DFT results

r²SCAN+rVV10 shifted to the HSE06 gap run on Ag2KAsBr6 (space group R3) finished: n(0) = 2.19, ε_inf = 4.79, 589 nm refractive index = 2.32, Δn(λ → ∞) = 0.008, birefringence value (Δn) at λ = 589 nm = 0.016, Abbe number Vd = 11
r²SCAN+rVV10 shifted to the HSE06 gap run on C5H4AgN2O6Re (space group P2_1/c) finished: n(0) = 1.84, ε_inf = 3.40, 589 nm refractive index = 1.90, Δn(λ → ∞) = 0.159, birefringence value (Δn) at λ = 589 nm = 0.177, Abbe number Vd = 19
r²SCAN+rVV10 shifted to the HSE06 gap run on C12H8Ca2O6 (space group P2_1/c) finished: n(0) = 1.88, ε_inf = 3.52, 589 nm refractive index = 1.96, Δn(λ → ∞) = 0.471, birefringence value (Δn) at λ = 589 nm = 0.588, Abbe number Vd = 12
r²SCAN+U+rVV10 shifted to the HSE06 gap run on Cs2CuMnI6 (space group I4/mmm) finished: n(0) = 2.92, ε_inf = 8.52, 589 nm refractive index = 1.77, Δn(λ → ∞) = 0.730, birefringence value (Δn) at λ = 589 nm = 0.428, absorption threshold for vertical transitions at α = 1 μm⁻¹ = 0.88 eV
r²SCAN shifted to the HSE06 gap run on cadmium rhodium neptunium oxide CdRhNpO6 (space group P-31c) finished: n(0) = 2.80, ε_inf = 7.83, 589 nm refractive index = 2.20, Δn(λ → ∞) = 0.568, birefringence value (Δn) at λ = 589 nm = 1.277, absorption threshold for vertical transitions at α = 1 μm⁻¹ = 1.38 eV
r²SCAN+U+rVV10 shifted to the HSE06 gap run on C6H20CuNiO16 (space group P-1) finished: n(0) = 1.55, ε_inf = 2.39, 589 nm refractive index = 1.56, Δn(λ → ∞) = 0.155, birefringence value (Δn) at λ = 589 nm = 0.163, Abbe number Vd = 71
r²SCAN shifted to the HSE06 gap + spin-orbit coupling run on MgPoO3 (space group Pnma) finished: n(0) = 2.34, ε_inf = 5.49, 589 nm refractive index = 2.46, Δn(λ → ∞) = 0.116, birefringence value (Δn) at λ = 589 nm = 0.138, Abbe number Vd = 15
r²SCAN shifted to the HSE06 gap run on Y10Ta4O25 (space group Pm) finished: n(0) = 2.01, ε_inf = 4.04, 589 nm refractive index = 2.05, Δn(λ → ∞) = 0.025, birefringence value (Δn) at λ = 589 nm = 0.027, Abbe number Vd = 39
r²SCAN+U shifted to the HSE06 gap run on potassium vanadium oxide KV6O11 (space group P2_1) finished: n(0) = 2.75, ε_inf = 7.57, 589 nm refractive index = 3.01, Δn(λ → ∞) = 0.427, birefringence value (Δn) at λ = 589 nm = 0.432, absorption threshold for vertical transitions at α = 1 μm⁻¹ = 1.65 eV
r²SCAN+U shifted to the HSE06 gap run on lithium nickel molybdenum oxide Li4NiMoO6 (space group C2) finished: n(0) = 2.18, ε_inf = 4.75, 589 nm refractive index = 2.29, Δn(λ → ∞) = 0.111, birefringence value (Δn) at λ = 589 nm = 0.145, Abbe number Vd = 12
r²SCAN+rVV10 shifted to the HSE06 gap run on thallium mercury rhenium chloride Tl2HgReCl8 (space group P-1) finished: n(0) = 1.99, ε_inf = 3.94, 589 nm refractive index = 2.06, Δn(λ → ∞) = 0.106, birefringence value (Δn) at λ = 589 nm = 0.117, Abbe number Vd = 15
r²SCAN+rVV10 shifted to the HSE06 gap run on C4H16Cl6N2Ti (space group Pnnm) finished: n(0) = 1.75, ε_inf = 3.05, 589 nm refractive index = 1.80, Δn(λ → ∞) = 0.018, birefringence value (Δn) at λ = 589 nm = 0.025, Abbe number Vd = 17
r²SCAN+rVV10 shifted to the HSE06 gap run on rubidium scandium zirconium telluride Rb2Sc2ZrTe6 (space group C2/m) finished: n(0) = 2.85, ε_inf = 8.11, 589 nm refractive index = 3.39, Δn(λ → ∞) = 0.484, birefringence value (Δn) at λ = 589 nm = 0.673, absorption threshold for vertical transitions at α = 1 μm⁻¹ = 1.57 eV
r²SCAN+rVV10 shifted to the HSE06 gap run on Rb4OTe (space group Cmcm) finished: n(0) = 1.90, ε_inf = 3.61, 589 nm refractive index = 2.03, Δn(λ → ∞) = 0.064, birefringence value (Δn) at λ = 589 nm = 0.108, absorption threshold for vertical transitions at α = 1 μm⁻¹ = 2.36 eV
r²SCAN shifted to the HSE06 gap + spin-orbit coupling run on cesium sodium iodide Cs3Na2I5 (space group Immm) finished: n(0) = 1.80, ε_inf = 3.24, 589 nm refractive index = 1.85, Δn(λ → ∞) = 0.009, birefringence value (Δn) at λ = 589 nm = 0.010, Abbe number Vd = 25
r²SCAN+rVV10 shifted to the HSE06 gap run on C12H17NO7 (space group C2) finished: n(0) = 1.55, ε_inf = 2.41, 589 nm refractive index = 1.56, Δn(λ → ∞) = 0.056, birefringence value (Δn) at λ = 589 nm = 0.059, Abbe number Vd = 71
r²SCAN shifted to the HSE06 gap run on CrLi2PoO6 (space group R3) finished: n(0) = 2.56, ε_inf = 6.57, 589 nm refractive index = 2.98, Δn(λ → ∞) = 0.346, birefringence value (Δn) at λ = 589 nm = 0.507, absorption threshold for vertical transitions at α = 1 μm⁻¹ = 2.58 eV
r²SCAN+rVV10 shifted to the HSE06 gap run on lead cadmium chloride PbCd3Cl8 (space group R-3m) finished: n(0) = 1.90, ε_inf = 3.60, 589 nm refractive index = 1.94, Δn(λ → ∞) = 0.065, birefringence value (Δn) at λ = 589 nm = 0.070, Abbe number Vd = 31
r²SCAN shifted to the HSE06 gap run on Be2Ac2SiO7 (space group P-42_1m) finished: n(0) = 1.81, ε_inf = 3.28, 589 nm refractive index = 1.83, Δn(λ → ∞) = 0.021, birefringence value (Δn) at λ = 589 nm = 0.022, Abbe number Vd = 64
r²SCAN shifted to the HSE06 gap run on RbPrC2O6 (space group C2/c) finished: n(0) = 1.64, ε_inf = 2.68, 589 nm refractive index = 1.65, Δn(λ → ∞) = 0.114, birefringence value (Δn) at λ = 589 nm = 0.119, Abbe number Vd = 57
r²SCAN shifted to the HSE06 gap + spin-orbit coupling run on bismuth indium selenide BiInSe3 (space group Pnma) finished: n(0) = 3.44, ε_inf = 11.8, 589 nm refractive index = 4.45, Δn(λ → ∞) = 0.244, birefringence value (Δn) at λ = 589 nm = 0.377, absorption threshold for vertical transitions at α = 1 μm⁻¹ = 1.56 eV
r²SCAN shifted to the HSE06 gap run on strontium zinc ruthenium oxide Sr2ZnRuO5 (space group Cmc2_1) finished: n(0) = 2.16, ε_inf = 4.64, 589 nm refractive index = 2.26, Δn(λ → ∞) = 0.232, birefringence value (Δn) at λ = 589 nm = 0.302, absorption threshold for vertical transitions at α = 1 μm⁻¹ = 3.12 eV
r²SCAN+U shifted to the HSE06 gap run on Na2CoV2O4F6·2H2O (space group P2_1/c) finished: n(0) = 1.79, ε_inf = 3.20, 589 nm refractive index = 1.85, Δn(λ → ∞) = 0.337, birefringence value (Δn) at λ = 589 nm = 0.399, Abbe number Vd = 17
r²SCAN+rVV10 shifted to the HSE06 gap run on CuAsTe2 (space group Pnma) finished: n(0) = 4.56, ε_inf = 20.8, 589 nm refractive index = 4.21, Δn(λ → ∞) = 1.482, birefringence value (Δn) at λ = 589 nm = 0.507, absorption threshold for vertical transitions at α = 1 μm⁻¹ = 0.84 eV